DFT results

When the reaction MoO2Cl2 → MoO2Cl* + Cl* at a full inhibitor layer of butanethiol (bound by BuSH + F* → C4H9S* + HF; 4.2 per nm²), less one molecule per cell, on HfO2 (amorphous, 6.7 surface F per nm²) (1.19 nm² supercell) is calculated with r²SCAN+rVV10 (remark: an unconfirmed saddle; one patch of a glass that a learned potential made; the slab has a lower form), the reacting Mo-F distance at the transition state is 2.27 Å, the reacting Cl-Hf distance at the transition state is 2.69 Å, the reacting Mo-Cl distance at the transition state is 2.99 Å and the reacting F-Hf distance at the transition state is 2.05 Å.

When the reaction MoF6 → MoF4* + F* + F* at a full inhibitor layer of butanethiol (bound by BuSH → C4H9S* + ½ H2; 5.9 per nm²) on clean Mo(110) surface (1.54 nm² supercell) is calculated with r²SCAN+rVV10 (remark: the inhibitors move aside, over an unknown barrier), the shortest of the 3 reacting Mo–F distances at the transition state is 1.95 Å, the longest of the 3 reacting Mo–F distances at the transition state is 2.94 Å and the reacting Mo–Mo distance in the transition state is 4.58 Å.